DFT results

According to r2SCAN+rVV10, the band of the bend of OH bonded to Si (mixed with the Si-O stretch of OH bonded to Si; motion of the slab's own bonds; the lower in wavenumber of 2 such; 4 modes per cell) at the reacting site before the step Ge-O-H* + HfCl4 → Ge-O-HfCl3* + HCl (earlier: GeCl4 binds at O-H and loses Cl as HCl, then H2O replaces the grafted group's Cl with OH, releasing HCl (three times)) on α-cristobalite SiO2(101) with a single-silanol density of 4.9 nm⁻² (simulation cell of 1.6 nm²) (remark: not checked against measurements) has an out-of-plane IR intensity per cell of 45 km/mol.